Computed values

Calculations on Ag4Bi2O5 in Pnna with DFT-r2SCAN yield a bulk modulus of 42 GPa.

Calculations on Sr2H3I in P-3m1 with r2SCAN+rVV10 yield a bulk modulus of 37 GPa.